* bare W(110), MoF6 adsorbed on a full inhibitor layer of bis(dimethylamino)dimethylsilane (bound by SiMe2(NMe2)2 → SiC4H12N* + C2H6N*; 1.3 per nm²), less one molecule per cell,, 1.48 nm² cell: r²SCAN+rVV10 shortest distance from the molecule's F to the surface's W 2.02 Å, Mo height of the precursor above the pristine layer's top heavy atom -0.9 Å, net charge of the adsorbed molecule by Bader charge analysis -1.96 e